Calculated properties

Within ωB97M-V/C-PCM//B3LYP-D4, water attack on GeH3-OH with Ge–O bond rupture under aqueous conditions (3 additional explicit water molecules, pure water, associative mechanism) (remark: this method missed its lab check) is found to have a Gibbs energy barrier at 25 °C (largest rise from the reactants or any minimum reached first) of 102.7 kJ/mol and a log10 of the Eyring rate per bond in s⁻¹ (25 °C, in pure water) of -5.2. the transition state of the gas-phase silylation Ir(acac)(CO)2 + Si2Cl6 → Ir(SiCl3)(CO)2 + SiCl3OC(CH3)(CHC(CH3)(O)) (singlet path; acac: acetylacetonate) was studied in ωB97X-D3(BJ), where its Si-O distance (forming bond) equals 1.68 Å and its Si-O Mayer bond order (forming bond) equals 1.08.